Hf2Ta2SSe7 (space group P3m1), neutral Se vacancy (site 4 of 7), 36-atom cell, from the pure elements | DFT-r2SCAN (remark: doubtful: it includes the strain energy of another functional's geometry) | E_f 3.8 eV
Ag9In2Bi (space group P4/mmm, tetragonal), neutral missing Ag atom (site 1 of 4), simulation box of 24 atoms | DFT-PBEsol | D(E) averaged from about 0.4 eV below to about 0.4 eV above EF 0.320 states/eV per atom
Ca2Pd6As3 (space group P-62m, hexagonal), (10-10) slab, 6.3 Å thick | SevenNet-0 (machine-learned potential) | γ_surf 0.8 J m-2
Y3GaO (space group Cmcm, orthorhombic), Ga-site Cd, on 1 of 6 sublattice sites | optB88-vdW | D(E) averaged from about 0.4 eV below to about 0.4 eV above EF 0.746 states/eV per atom
Sr2PtZn (space group Amm2, orthorhombic) | DFT-PBEsol | compression modulus 38 GPa
Ba3Rh2BiO9 (space group P-3m1, trigonal) | DFT-r2SCAN | unit-cell edge length a 5.854 angstrom | c lattice constant 7.207 angstrom
Ga2SnTe (space group I-42d, tetragonal), (1 1 0) slab, 10.9 Å thick | HISS+SOC | electron affinity (EA) 3.8 eV
MgSnSi2O6 (space group R3) | r2SCAN-L | mh* (harmonic average over directions) 1.360 m_e
Ba2NiTe4O10Cl2 (space group P-1, triclinic), neutral missing Cl atom, simulation box of 38 atoms | DFT-PBEsol (remark: doubtful) | calculated largest spacing between adjacent energy levels near the Fermi level 0.456 eV
YFe2O6 (space group P-31m, trigonal) | DFT-PBEsol | max. atomic spin moment ms 1.925 μ_B
Ca4AgCuN2 (space group Amm2, orthorhombic), (1 1 0) slab, 4.3 Å thick | N12 | electron work function 3.1 eV
Hf2V3Fe (space group P63/mmc, hexagonal), (10-10) slab, 8.9 Å thick | DFT-HSE06 | electron work function 3.4 eV
Ti3Ir2Ge3 (space group P-62m, hexagonal) | r2SCAN+D3(BJ) | D(E) averaged from about 0.4 eV below to about 0.4 eV above EF 0.570 states/eV per atom
Sr2Pt4AlSi3 (space group P-4m2, tetragonal), neutral missing Pt atom (site 1 of 3), simulation box of 30 atoms | mBEEF | D(E) averaged from about 0.4 eV below to about 0.4 eV above EF 0.479 states/eV per atom
VW4Si3 (space group I4/mcm), (100) surface, 9.6 Å film | DFT-r2SCAN | electron work function 4.8 eV
AuCuIn2Sn4 (space group P3m1, trigonal), neutral In on the Au site, simulation box of 32 atoms | DFT-PBEsol (remark: doubtful: the cell, or its vacuum, may be too small for this result) | D(E) averaged from about 0.4 eV below to about 0.4 eV above EF 0.434 states/eV per atom
Ru2Co (space group P-3m1, trigonal), Ru-site Pd, on 1 of 18 sublattice sites | DFT-HSE06 (remark: doubtful) | net spin magnetic moment per cell 29.31 μ_B
A15 Ti3Pt, Ti-site vanadium, on 1 of 24 sublattice sites | DFT-HSE06 | substitutional energy 0.0 eV
Ti5MoCo4 (space group P4/mmm, tetragonal), neutral missing Ti atom (site 2 of 3), simulation box of 40 atoms | DFT-PBEsol | D(E) averaged from about 0.4 eV below to about 0.4 eV above EF 1.006 states/eV per atom
LaPd2GeSb (space group P4/nmm, tetragonal), (1 1 0) slab, 6.7 Å thick | DFT-r2SCAN | D(E) averaged from about 0.2 eV below to about 0.2 eV above EF 0.739 states/eV per atom
Sc6IrTe2 (space group P31m), Pb substituting for Ir, 1 in 6 | DFT-PBEsol | D(E) averaged from about 0.4 eV below to about 0.4 eV above EF 1.028 states/eV per atom
Ga6NP3As2 (space group Pm, monoclinic), neutral missing As atom (site 1 of 2), 24-atom host supercell, chemical potentials taken from the elemental phases | DFT (LDA) (remark: doubtful: it includes the strain energy of another functional's geometry) | E_f 2.8 eV
CoNi3Cu2, slab cut parallel to the (0001) plane, with a thickness of about 12 Å | DFT-PBEsol | electron work function 5.3 eV
LiCaGaN2 (space group P21/c) | r2SCAN+D4 | mean atomic volume 12 Å³ per atom
CaV2O6 (space group C2/c, monoclinic), (1 1 0) slab, 14.0 Å thick | BEEF-vdW (remark: doubtful: it includes the strain energy of another functional's geometry) | γ_surf 0.4 J m-2
MgTe (space group P42/mnm, tetragonal), neutral interstitial Cu atom, Mg-rich case, periodic cell with 32 atoms | DFT-HSE06 (remark: doubtful: it includes the strain energy of another functional's geometry) | E_f 2.2 eV
GaAl5As4Sb2 (space group P3m1, trigonal), neutral missing As atom (site 3 of 4), 48-atom host supercell, chemical potentials taken from the elemental phases | MACE-MPA-0 (machine-learned potential) | E_f 3.7 eV
ZrV2Ga4 (space group I4/mmm, tetragonal), Zr-site Sc, on 1 of 4 sublattice sites | DFT-HSE06 | D(E) averaged from about 0.4 eV below to about 0.4 eV above EF 0.317 states/eV per atom
Cu3AsSe4 (space group I-42m, tetragonal), As-site Mo, on 1 of 4 sublattice sites | DFT-HSE06 | D(E) averaged from about 0.4 eV below to about 0.4 eV above EF 0.141 states/eV per atom
La2Pt4AlGe3 (space group P-4m2, tetragonal), neutral missing Pt atom (site 2 of 3), simulation box of 30 atoms | DFT-HSE06 (remark: doubtful: the cell may not be fully relaxed) | D(E) averaged from about 0.4 eV below to about 0.4 eV above EF 0.434 states/eV per atom
CdSn4Te5 (space group I4/m, tetragonal) | DFT-PBEsol (remark: without LO-TO splitting) | ω_max(Γ) 110 cm^-1
NaLi2CrO4 (space group I-42m), (100) surface, 10.0 Å film | DFT-r2SCAN | electron affinity (EA) 4.5 eV